Computed values

Crystal  Symmetry  Theory  Result
tetragonal NiPd₆Cu  P4/mmm, tetragonal  r2SCAN + SOC  local orbital moment on Ni for spin quantisation along the c axis 0.078 Bohr magnetons; Ni orbital moment for magnetization along the a axis 0.095 Bohr magnetons
monoclinic Pd₄Cu₃  C2/m, monoclinic  DFT-r2SCAN  formation energy per atom 0.0 eV per atom